We ran r²SCAN+rVV10 on the 119Sn Mössbauer spectrum of SnBi2Ag3Te6 in C2/m and found that its chemical isomer shift of tin relative to SnO2 or CaSnO3 is 2.97 mm/s, its Mössbauer quadrupole splitting of tin is -0.07 mm/s, its electric field gradient Vzz at Sn is 0.78 ×10²¹ V/m² and its quadrupole asymmetry parameter for tin is 0.51.